Simulation summary

Compound & Symmetry & System & Functional & Remark & Result \\
\hline
Ca3MgCuSe5 & Imm2, #44 & - & PBEsol & - & formation energy from the elements -1.4 eV/atom \\
Ga2SiS & I-42d, #122 & (110)-oriented surface, t_film = 5.9 Å & PBEsol & - & CBM depth below vacuum 4.9 eV \\
Y3Mn4Sn4 & Immm, #71 & - & r2SCAN & - & near-Fermi-level density of states (DOS, window half-width ≈ 0.4 eV) 0.614 states/eV per atom; spin polarization near the Fermi level -53.90 %; maximum atom-resolved spin moment 4.034 μB \\
TiNb3Mo4 & Pmmm & V substituting for Nb (site 1 of 2), 1 in 12 & HSE06 & - & substitution energy E_sub 0.3 eV \\
ordered In0.5Ga0.5Se & P3m1, #156 & two-dimensional crystal, 3-layer slab & LDA & - & me* 0.13 m_e \\
ZnHgSSe & Cc, #9 & - & r2SCAN & doubtful: it includes the strain energy of another functional's geometry & formation energy from the elements -0.6 eV/atom \\
CoIn2 & Fddd & (100) surface, 5.2 Å film & HISS & - & magnetic moment per atom 0.6 μ_B/atom \\
Hf6CuAs2 & P-62m, #189 & - & PBEsol & - & average volume per atom 19 A^3/atom \\
Sr2FePbO6 & P21/c, #14 & neutral iron-on-lead antisite, 40 atoms per supercell, pure elements as reference & HSE06 & not the ground state; doubtful: it includes the strain energy of another functional's geometry & formation enthalpy -1.6 eV \\
La6Ag2Zn & P-3m1, #164 & (11-20)-oriented surface, t_film = 10.9 Å & SG4 & - & vacuum work function 2.8 eV \\
Y3Sc7 & C2/m, #12 & (010)-oriented surface, t_film = 4.7 Å & r2SCAN+rVV10 & - & near-Fermi-level density of states (DOS, window half-width ≈ 0.2 eV) 2.760 states/eV per atom \\
Pd2AuSn4 & C2/m, #12 & (110)-oriented surface, t_film = 3.7 Å & SG4 & - & vacuum work function 4.3 eV \\